{"formula": "hexagonal ordered Ge₁.₅Si₁.₅N₄", "sg": "P6̄", "xc": "r²SCAN", "lowest optical phonon at the zone centre (negative if imaginary) [cm⁻¹]": 145.6}
{"formula": "alpha-SnO", "sg": "P4/nmm", "case": "+1.6% biaxial strain in the (100) plane, other dimensions held", "xc": "PBE+D3(BJ)", "lowest optical phonon at the zone centre (negative if imaginary) [cm⁻¹]": 107.3}
{"formula": "rhombohedral LiGaSe₂", "sg": "R3m", "xc": "GGA-PBE", "lowest optical phonon at the zone centre (negative if imaginary) [cm⁻¹]": 52.91}
{"formula": "WC-type VN", "sg": "P-6m2", "case": "+3% uniaxial strain along [1-100]", "xc": "GGA-PBEsol", "lowest optical phonon at the zone centre (negative if imaginary) [cm⁻¹]": 562.3}
{"formula": "triclinic ScGaGeSiO₇", "sg": "P1", "case": "(001) plane strained biaxially by -1%", "xc": "r²SCAN", "lowest optical phonon at the zone centre (negative if imaginary) [cm⁻¹]": 118.0, "mean electronic relative permittivity": 3.451, "long-wavelength refractive index (mean over directions)": 1.858}
{"formula": "tetragonal ordered Mg₀.₅Hg₀.₂₅Zn₀.₂₅S", "sg": "P4mm", "xc": "r²SCAN", "remark": "doubtful: it relaxed to a cell whose proportions differ from the given one's by over 8%", "lowest optical phonon at the zone centre (negative if imaginary) [cm⁻¹]": -62.92}
{"formula": "orthorhombic ordered Ga₀.₂₅Al₀.₇₅As", "sg": "Amm2", "case": "(100) plane strained biaxially by -2.4%", "xc": "PET-MAD-S 1.6 (machine-learned potential)", "lowest optical phonon at the zone centre (negative if imaginary) [cm⁻¹]": 62.25}
{"formula": "Al2AsSb", "sg": "R3m", "xc": "SevenNet-0 (machine-learned potential)", "lowest optical phonon at the zone centre (negative if imaginary) [cm⁻¹]": 67.51}
{"formula": "wurtzite InSb", "sg": "P6₃mc", "case": "strained +0.75% in shear between [0001] and [112̄0]", "xc": "r²SCAN", "lowest optical phonon at the zone centre (negative if imaginary) [cm⁻¹]": 31.61}
{"formula": "trigonal ordered GaTe₀.₂₅Se₀.₇₅", "sg": "P3m1", "xc": "PET-OMat-S+D3(BJ) (machine-learned potential)", "lowest optical phonon at the zone centre (negative if imaginary) [cm⁻¹]": 19.06}
{"formula": "cubic LiScCo₄Se₈", "sg": "F4̄3m", "xc": "PET-OMat-S (machine-learned potential)", "lowest optical phonon at the zone centre (negative if imaginary) [cm⁻¹]": 83.34}
{"formula": "hexagonal YSeH", "sg": "P6̄m2", "case": "(0001) plane strained biaxially by +1.5%", "xc": "GGA-PBE", "lowest optical phonon at the zone centre (negative if imaginary) [cm⁻¹]": 173.8, "mean electronic relative permittivity": 8.767, "long-wavelength refractive index (mean over directions)": 2.961}
{"formula": "delta-TiCu", "case": "+3.6% uniaxial deformation along [100]", "xc": "PET-OMat-S (machine-learned potential)", "lowest optical phonon at the zone centre (negative if imaginary) [cm⁻¹]": 191.5}
{"formula": "H₂ZnO₂", "case": "freestanding sheet, biaxially strained in plane by +1%", "xc": "PBE+D3", "lowest optical phonon at the zone centre (negative if imaginary) [cm⁻¹]": 206.6}
{"formula": "cubic Pt₃Au", "sg": "Pm3̄m", "xc": "MACE-MPA-0 (machine-learned potential)", "lowest optical phonon at the zone centre (negative if imaginary) [cm⁻¹]": 97.23}
{"formula": "trigonal Hg₃STe₂", "sg": "P3m1", "case": "+0.75% uniaxial deformation along [0001]", "xc": "PET-OMAD-S (machine-learned potential)", "lowest optical phonon at the zone centre (negative if imaginary) [cm⁻¹]": 14.22}